{"formula": "Bi3Ga3Cd3SeS2", "sg": "Cm, monoclinic", "xc": "r²SCAN", "remark": "without LO-TO splitting", "highest zone-center phonon frequency [cm⁻¹]": 292}
{"formula": "Cd4Zn2SeS3Te2", "sg": "C2", "xc": "Stillinger-Weber (force field)", "transverse speed of sound in a polycrystal [km/s]": 2.415, "elastic Debye temperature [K]": 269.3}